1. amorphous In-Ga-Zn oxide (In:Ga:Zn = 2:1:1), random O atom, defect-free: r2SCAN with a full core hole (remark: such values missed their lab check; a learned potential made the glass) centre of gravity of the oxygen K-edge X-ray absorption from 528 to 548 eV, with 1 eV broadening and the energy scale set by the measured ZnO peak, largest of 32 site values 539.04 eV, 1-standard-deviation spread in the center of gravity of the O K-edge absorption spectrum over 32 sites 0.26 eV, center of gravity of the O K-edge absorption between 528 and 548 eV, averaged over the 4 sites with 2 In and 1 Ga nearest neighbors (1 eV broadening, calibrated against the experimental ZnO peak) 538.79 eV, center of gravity of the O K-edge absorption from 528 to 548 eV (mean of the 4 sites coordinated to 2 In, 1 Ga and 1 Zn, with 1 eV broadening, energy scale calibrated to the measured ZnO peak) 538.61 eV, O K-edge NEXAFS centroid position (528 to 548 eV, broadened by 1 eV, energy axis calibrated on the experimental ZnO peak, mean of the 4 absorbing sites with a first coordination shell of 3 In) 538.17 eV, center of gravity of the O K-edge absorption between 528 and 548 eV, averaged over the 5 sites with 3 In and 1 Zn nearest neighbors (1 eV broadening, calibrated against the experimental ZnO peak) 538.26 eV
2. amorphous-phase Ga2O3, random O atom, free of defects: r2SCAN with a full core hole (remark: such values missed their lab check; a learned potential made the glass) normalized first moment of the O K-edge absorption spectrum over 528–548 eV (1 eV broadening, calibrated to the measured ZnO peak, 32-site average) 538.95 eV, center of gravity of the O K-edge absorption spectrum between 528 and 548 eV (broadened by 1 eV, calibrated against the measured peak of ZnO, lowest of 32 sites) 538.45 eV, centre of gravity of the oxygen K-edge X-ray absorption from 528 to 548 eV, with 1 eV broadening and the energy scale set by the measured ZnO peak, largest of 32 site values 539.24 eV, 1-standard-deviation spread in the center of gravity of the O K-edge absorption spectrum over 32 sites 0.19 eV, O K-edge NEXAFS centroid position (528 to 548 eV, broadened by 1 eV, energy axis calibrated on the experimental ZnO peak, mean of the 28 absorbing sites with a first coordination shell of 3 Ga) 538.95 eV, O K-edge NEXAFS centroid position (528 to 548 eV, broadened by 1 eV, energy axis calibrated on the experimental ZnO peak, mean of the 4 absorbing sites with a first coordination shell of 4 Ga) 538.90 eV